Computed values

Nb2AuC [P63/mmc], germanium substitutional on carbon (GeC), on 1 of 8 sublattice sites | DFT (LDA) (remark: doubtful: it includes the strain energy of another functional's geometry) | energy of substitution: 4.36 eV